First-principles data

Ir₂PdZn₄ (I4/mmm, tetragonal)
functional: BEEF-vdW
density of states within about 0.2 eV of the Fermi level: 0.225 states/eV per atom